aqueous [Co(HSO4)(H2O)5]²⁺, octahedral, singlet, ligand bound by 1 sulfuryl O, protonated at sulfuryl O; ligand, in any protonation state: sulfate
functional: ωB97M-V/SMD//B3LYP-D4 with no outer waters
WBO for the Co–sulfuryl O bond of the ligand: 0.39
Co–O$_{w}$ Wiberg bond index (min): 0.34
max Wiberg BO for Co–aqua bonds: 0.38